First-principles data

DFT-r2SCAN predicts that Lu(IO3)3 (space group P21/c) has a calculated minimum direct band gap with spin-orbit coupling of 4.04 eV.
DFT-r2SCAN gives Na3In3TcO8 (space group R-3m) a magnetic moment per atom of 0.0 Bohr magnetons per atom.
DFT-r2SCAN gives Zr8Sn (space group I4/mmm) a NN Zr–Sn separation of 3.14 Å and a minimum Zr–Zr interatomic distance of 3.15 Å.
r2SCAN+rVV10 gives La8P3Te4Se (space group R-3m, no. 166) a lanthanum 5d density of states at the Fermi energy per eV per lanthanum atom of 0.59, a lanthanum 4f density of states at the Fermi energy per eV per lanthanum atom of 0.091, a phosphorus 3p density of states at the Fermi energy per eV per phosphorus atom of 0.049, a tellurium 5s density of states at the Fermi energy per eV per tellurium atom of 0.002, a tellurium 5p density of states at the Fermi energy per eV per tellurium atom of 0.066 and a selenium 4p density of states at the Fermi energy per eV per selenium atom of 0.038.
DFT-r2SCAN predicts that SnPdDy (space group Pnma, no. 62) has a σ_abs/V for a small spherical nanoparticle in water at λ = 400–700 nm of 18 μm²/μm³ and a σ_abs/V for a small spherical nanoparticle in water at λ = 700–1350 nm of 7.4 μm²/μm³.
DFT-r2SCAN predicts that InCu4Pd15 (space group P4/mmm, no. 123) has a 450 nm reflectance of 63 %, a 550 nm reflectance of 66 %, a 633 nm reflectance of 67 % and a 650 nm reflectance of 68 %.
r2SCAN+U+rVV10 predicts that VInI2F (space group P4/mmm, no. 123) has a magnetic moment per atom of 0.0 Bohr magnetons per atom.
DFT-r2SCAN gives Al8Fe4Eu (space group I4/mmm, no. 139) a density of states at the Fermi level of 0.57 per eV per atom.
r2SCAN+rVV10 predicts that PbRbPS4 (space group P212121, no. 19) has a zz component of the P electric-field-gradient tensor in its principal axis system of 1.05 ×10²¹ V/m² and a ηQ(P) of 0.35.
DFT-r2SCAN predicts that Rh2PtRb2S4 (space group Fmmm, no. 69) has a NN Rh–S separation of 2.34 Å, a NN Pt–S separation of 2.35 Å and a NN Rb–S separation of 3.53 Å.
r2SCAN+rVV10 gives C4H8ClCuOS (space group P21/c, no. 14) a hole effective mass along c of 3.6 m_0 and a hole effective mass along the b axis of 11 m_0.
DFT-r2SCAN predicts that the Mössbauer hyperfine parameters of 193Ir in IrCo4Nb (space group F-43m, no. 216) has an Ir IS vs. Ir metal of 0.24 mm/s and an iridium quadrupole splitting Δ of 0.00 mm/s.